| compound | case | method | remark | ΔE_seg of the lowest-energy segregation site vs. the most stable bulk Cu site (negative = favourable) [eV] |
|---|---|---|---|---|
| F-doped Σ5 (310)[001] symmetric tilt grain boundary in fcc Cu | 1.24 solute atoms per nm² | DFT-PBEsol | the same calculation in r2SCAN missed its lab check | -1.02 |